When the hydrogen interstitial in BeSe3Zn2 (Cc) is calculated with r2SCAN, against HSE06's band edges, the donor transition level below the conduction band minimum is 1.61 eV, the energy of the defect's acceptor level (E_VBM = 0) is 1.57 eV, the ionisation energy of the defect's deepest level with respect to the closer band edge is 1.57 eV and the formation energy of interstitial H⁺ with the Fermi level at the valence band maximum is 0.87 eV.